r²SCAN+rVV10 gives a single W adatom on monolayer WS2 under 1.5% of biaxial tension (remark: this method missed its lab check on metal adatoms; one such structure, met by chance) an adsorption energy referenced to the free atom, for the incorporated or reconstructed state of -3.973 eV.

r²SCAN+rVV10 gives a lone B ad-atom on Cu(100) (remark: not checked against measurements; one such structure, met by chance) an adsorption energy referenced to the free atom, for the incorporated or reconstructed state of -5.558 eV.

DFT-PBEsol predicts that Ru/Pt(111) (single Ru adatom, 0.25 ML I) (remark: the same calculation in r2SCAN+rVV10 missed its lab check on metal adatoms; functionals disagree on its spin; the added element's arrangement is assumed; one such structure, met by chance) has an adsorption energy referenced to the free atom, for the incorporated or reconstructed state of -6.365 eV.

r²SCAN+rVV10 gives a single Ir adatom on Al(111) under 1.5% of biaxial tension (remark: this method missed its lab check on metal adatoms; one such structure, met by chance) an adsorption energy referenced to the free atom, for the incorporated or reconstructed state of -8.720 eV.